Q: What does r²SCAN give for In2GaAlO6 (P-6m2)?
A: The elastic stiffness constant C13 is 143.2 GPa, the elastic stiffness constant C33 is 315.6 GPa, the elastic stiffness constant C44 is 112.2 GPa, the Poisson's ratio from the Hill-averaged bulk and shear moduli is 0.306, the longitudinal acoustic velocity (polycrystalline average) is 7.183 km s⁻¹ and the S-wave velocity of the polycrystalline material is 3.798 km s⁻¹.

Q: What does revTPSS give for Ti8Si5Ge3 (Cm) (at 4 GPa)?
A: The DOS near EF (about ±0.4 eV) is 0.537 states/eV per atom.